Computed values

LuCuMg<sub>3</sub>S<sub>5</sub> (Cmcm) by HSE06 → computed VBM–CBM gap 2.67 eV
InAlCl4 (P212121) by DD-RSH-CAM with spin-orbit coupling → computed VBM–CBM gap 6.38 eV
YBi<sub>3</sub>O<sub>6</sub> (I-42m) by HSE06 → computed VBM–CBM gap 3.44 eV
Ba5Bi2O9Cl2 (P63/mmc) by r2SCAN → computed VBM–CBM gap 2.73 eV